{"formula": "GeH3Cl", "sg": "Cmc21", "xc": "optB86b-vdW", "net magnetization [μB/atom]": 0.00}